DFT results

| formula | space group | system | theory | transition level above valence band (0/-1) [eV] | transition level below conduction band (0/-1) [eV] |
|---|---|---|---|---|---|
| GaInZnO4 | R3m | Be_In | DD-RSH-CAM | 2.21 | 2.26 |
| Sr6TiO8 | Fm-3m | Li on Sr's site | r2SCAN with HSE06 band edges | 1.10 | 3.64 |